We ran r2SCAN+rVV10 on initially bare ZrN(100), after adsorbing 14.3 Cl per nm² (0.84 nm² cell) (remark: a rebuilt layer, which a real surface needn't reach; its electronic state is in doubt; the slab may be too thin; this coverage is unstable against its neighbours, or a lower structure was missed) and found that its mean Bader charge before the modification (lifted surface Zr bonded to 6 Cl of the added atoms) is 1.99 e and its mean Bader charge after the modification (lifted surface Zr bonded to 6 Cl of the added atoms) is 2.40 e.
We ran ωB97X-D3(BJ) on the gas-phase oxidative addition of CH3OH to Cu(acac) to form CuH(CH3O)(acac) (acac: acetylacetonate) (remark: a species has a lower, rearranged form) and found that its O-H distance (broken bond, in the product) is 2.09 Å, its O-H Mayer bond order (broken bond, in the product) is 0.08, its Cu-O distance (new bond in the product) is 1.76 Å, its Cu-O Mayer bond order (new bond in the product) is 0.95, its Cu-H distance (new bond in the product) is 1.41 Å and its Cu-H Mayer bond order (new bond in the product) is 0.81.
When a gain peak (mostly the bend of OH bonded to Al, Ga and In) in the infrared difference spectrum (after less before, reacting groups only, field normal to the surface, 20 cm-1 line width) of the step O-H* + O-AlMe2* → (O)2AlMe* + CH4 (earlier: AlMe3 monomer binds at O-H and loses Me as CH4) on a-InGaZnO4 surface at a coverage of 6.9 OH/nm² (supercell cross-section 1.2 nm²) is calculated with r2SCAN+rVV10 (remark: not checked against measurements; one small patch, and a learned potential made the glass; noisy force constants; the product may have lower forms), the infrared intensity gained (per cell, as that of one line of the same height) is 27 km/mol.
We ran r2SCAN+rVV10 on the antipolar Pbca polymorph of HfO2 co-substituted with aluminum (12.5% of metal sites) and silicon (6.25% of metal sites) and compensated by oxygen vacancies (3.12% of oxygen sites) (relaxed lattice parameters and positions (zero stress), one Hf26Al4Si2O62 SQS, no configurational averaging) and found that its effective coordination number of O is 3.0 and its mean bond length of O is 2.034 Å.
When interstitial O near the interfaces of SiO2 on 4H-SiC(0001) and (000-1) (0.6 Å into the amorphous SiO2 from interface 2, the C face, (000-1), of 4H-SiC against SiO2, bonded to 1 C + 2 Si at charge +2, bonded to 2 Si at charge -2) is calculated with TASK (remark: one site in one model; one charge is only metastable; the same calculation in HSE06 missed its lab check), the transition level above valence band of 4H-SiC (+1/0) is -1.33 eV.
When N_i migration in RuO2 (P42/mnm) (ground state N on an O site with the O atom pushed out, 1 bar N2, dilute limit, no compound formation) is calculated with r2SCAN+rVV10 + harmonic transition-state theory on rescaled r2SCAN geometries and vibrations (remark: not checked against measurements; run without spin, though r2SCAN would give the crystal moments), the log10 of the permeability in atoms/(m s) (100 °C) is -51.3, the log10 of the permeability in atoms/(m s) (400 °C) is -20.2 and the log10 of the permeability in atoms/(m s) (800 °C) is -5.7.
When Bi replacing Al in α-aluminum(III) oxide (M_tot = 0 μ_B at q = 0, M_tot = 1 μ_B at q = -1) is calculated with HSE06 (remark: such values missed their lab check), the relaxation energy (charge 0, from the geometry of charge -1) is 1.54 eV, the Huang Rhys factor (charge 0, from the geometry of charge -1) is 43, the effective phonon energy (charge 0, along the 0/-1 configuration coordinate) is 29 meV, the relaxation energy (charge -1, from the geometry of charge 0) is 1.55 eV, the Huang Rhys factor (charge -1, from the geometry of charge 0) is 48 and the effective phonon energy (charge -1, along the 0/-1 configuration coordinate) is 26 meV.
We ran optB86b-vdW on r2SCAN geometries on magnesium diffusing by the vacancy mechanism in Al3Ru2 (I4/mmm) (substitutional on the Ru site, paired with V_Ru) (remark: not checked against measurements; an upper bound; activation energies built on it missed their lab check) and found that its migration barrier (within the (001) plane) is 3.06 eV, its upper bound on the migration barrier (in all three dimensions) is 6.16 eV and its top of the highest hop in which the guest moves (above the lowest guest-vacancy pair) is 2.11 eV.
When the gas-phase oxidative addition of SiHCl3 to MoCl4 to form MoH(SiCl3)Cl4 is calculated with r2SCAN-D4//ωB97X-D3(BJ) (remark: the same calculation in ωB97M-V missed its lab check on transition metals' reaction enthalpies), the reaction enthalpy at 298 K is 118.5 kJ/mol.
We ran PBEsol on HSE06 geometries on the aluminum–gallium complex (AlHf–GaHf) in ordered Hf0.5Zr0.5O2 (Pc) (polar orthorhombic phase, Hf and Zr in alternate (001) planes, charge -1, spin 1/2, about C1 symmetry, nucleus: O with 1 Al at 2.04 Å, 1 Hf at 2.05 Å, 1 Zr at 2.18 Å and 1 O at 2.23 Å, 2.23 Å from the atom with the most spin) (remark: this charge is never the stable one) and found that its isotropic ¹⁷O hyperfine coupling a is -50.1 MHz, its axial ¹⁷O hyperfine coupling b (A∥ = a + 2b) is -45.4 MHz, its quadrupole coupling eQVzz/h of ¹⁷O is -3.61 MHz and its net spin on the atom (in its Voronoi cell) is 0.289 electrons.
When the arsenic–sulfur complex (AsSi–SO) in α-quartz SiO2 (lowest-energy structure taken separately for each charge) is calculated with DD-r2SCAN (remark: not checked against measurements), the transition level above valence band (+1/0) is 6.08 eV, the pressure coefficient of the transition level's height above the valence band (+1/0) is 101 meV/GPa and the pressure coefficient of the transition level's depth below the conduction band (+1/0) is 28 meV/GPa.
When the ligand transfer F* + WCl6 → Cl* + WFCl5, which hands Cl to a top Hf atom (originally bonded to 6 F) on HfF4(100) (1.52 nm² cell) is calculated with HSE06-D3(BJ)//r2SCAN+rVV10 (remark: r2SCAN+rVV10 missed its lab check on barriers; a more strongly bound state lies off this path), the overall barrier (largest rise from any state to a later one, desorption included) is 0.95 eV.